| formula | symmetry | method | formation energy [eV/atom] |
|---|---|---|---|
| VHfMoC3 (vanadium hafnium molybdenum carbide) | P-3m1 | PBEsol | -0.47 |
| CaMgSe2 (calcium magnesium selenide) | C2/m | PBEsol | -1.53 |